Computed values

When Mg3PoSe2 [Imm2] is calculated with r²SCAN+rVV10, the ΔE_f is -1.19 eV atom⁻¹.
We ran GGA-PBE on CsUTeSe [R-3m] and found that its ΔE_f is -1.02 eV atom⁻¹.
We ran r²SCAN on the zirconium titanium boride ZrTiB4 [Immm] and found that its ΔE_f is -1.04 eV atom⁻¹.
We ran r²SCAN+U on the cesium lithium iron oxide Cs2LiFeO4 [I-4] and found that its ΔE_f is -1.54 eV atom⁻¹.
We ran r²SCAN+U+rVV10 on Rb2CrCl4 [P21/c] and found that its ΔE_f is -1.86 eV atom⁻¹.
When LiB3O5 (lithium triborate) [P21] is calculated with GGA-PBE, the ΔE_f is -2.32 eV atom⁻¹. Experimentally, LiB3O5 (orthorhombic, Pna21) has a formation enthalpy of -2335.9 kJ/mol (298 K).
We ran HSE on PbGeTeO6 [P312] and found that its ΔE_f is -1.30 eV atom⁻¹.
When the lithium vanadium telluride LiVTe2 [P-3m1] is calculated with r²SCAN, the ΔE_f is -0.78 eV atom⁻¹.
We ran r²SCAN+rVV10 on the cesium titanium sulfide Cs2TiS4 [Cmcm] and found that its ΔE_f is -1.38 eV atom⁻¹.
We ran r²SCAN+rVV10 on the silver zinc tin telluride Ag2ZnSnTe4 [I-4] and found that its ΔE_f is -0.23 eV atom⁻¹.
We ran r²SCAN on the zirconium tantalum boride Zr2Ta2B15 [P-6m2] and found that its ΔE_f is -0.42 eV atom⁻¹.
We ran r²SCAN+rVV10 on the rubidium aluminum titanium oxide RbAlTi2O6 [Cmcm] and found that its ΔE_f is -3.20 eV atom⁻¹.
We ran GGA-PBE on orthorhombic neodymium cobaltite [Pnma] and found that its ΔE_f is -2.17 eV atom⁻¹.
We ran r²SCAN+rVV10 on the potassium actinium titanium oxide KAcTi2O6 [R3m] and found that its ΔE_f is -3.40 eV atom⁻¹.
We ran r²SCAN on Li2BaCaN2 [P21/m] and found that its ΔE_f is -0.64 eV atom⁻¹.
We ran r²SCAN on Lu2ZrWO8 [I-42m] and found that its ΔE_f is -3.33 eV atom⁻¹.
We ran r²SCAN on Cu2OF2 [Fddd] and found that its ΔE_f is -1.34 eV atom⁻¹.
We ran r²SCAN+rVV10 on the cesium beryllium arsenide CsBe4As3 [P4/mmm] and found that its ΔE_f is -0.37 eV atom⁻¹.
We ran r²SCAN+rVV10 on CsLaTc2O6 [Fm-3m] and found that its ΔE_f is -2.17 eV atom⁻¹.
We ran r²SCAN on Cs2AgRhCl6 [Fm-3m] and found that its ΔE_f is -1.45 eV atom⁻¹.
We ran r²SCAN+U on the sodium cobalt oxide NaCo5O6 [P1] and found that its ΔE_f is -1.28 eV atom⁻¹.
We ran HSE on CaSiF6 (calcium fluorosilicate) [R-3m] and found that its ΔE_f is -3.59 eV atom⁻¹. As measured, CaSiF6 (tetragonal) has a formation enthalpy of -2824 kJ/mol (298.15 K).
When the cesium copper manganese fluoride Cs2CuMnF6 [I4/mmm] is calculated with r²SCAN+U, the ΔE_f is -2.67 eV atom⁻¹.
When Li3Fe2O5 [P-1] is calculated with r²SCAN+U, the ΔE_f is -1.88 eV atom⁻¹.